First-principles data

Task: estimate the LAK on r²SCAN geometries result for a Zn atom (bonded to 4 O; 3.96 Å from the defect) at an O vacancy (charge +2; the missing O was bonded to 1 Ga and 2 Zn; nearest metals Zn at 1.7 Å, Ga at 2.6 Å, Zn at 3.1 Å, Zn at 3.2 Å and Ga at 3.3 Å) in a-GaZnO (Ga:Zn = 1:2) (remark: such values missed their lab check; a learned potential made the glass; the sign means little, as η is near 1).
Answer: quadrupole coupling C_Q of ⁶⁷Zn 15.4 MHz